DFT results

* clean amorphous HfO₂ surface, surface Hf atom (bonded to 6 O, and to O of the adsorbate; 2.0 Å below the adsorbate-free surface's top heavy atom) beside reacted acetylacetone (enol) (split into C5H7O2 (on Hf) and H (on O)), surface coverage 0.84 nm⁻²: PBEsol ΔSCF on r²SCAN+rVV10 geometries (remark: its lab check passed, but had no case like this; one small patch, and a learned potential made the glass; other products may be lower; less sure for a transition metal in a compound) XPS chemical shift of Hf 4f7/2 from the substrate component 0.13 eV